We ran r2SCAN on a Zn atom (bonded to 5 O; to 4 O without the defect; 3.94 Å from the defect) at an O vacancy (charge +2; the missing O was bonded to 2 Ga and 2 Zn; nearest metals Zn at 2.1 Å, Ga at 2.5 Å, Ga at 2.6 Å, Ga at 2.6 Å and Zn at 2.7 Å) in non-crystalline Ga-Zn oxide of metal composition Ga:Zn = 1:2 (remark: such values missed their lab check; a learned potential made the glass) and found that its C_Q (e²qQ/h) of ⁶⁷Zn is 26.5 MHz and its EFG tensor asymmetry is 0.65.